Calculated properties

## zinc(II) selenide, V_Se-Li_Zn associate, charge +1, C3v symmetry
r2SCAN results
remark: the structure may be metastable in r2SCAN
average distance between the defect Li and its 3 neighbouring Se atoms in a supercell of 64 lattice sites sampled at a single k-point: 2.421 Å
net spin magnetic moment: 0 μB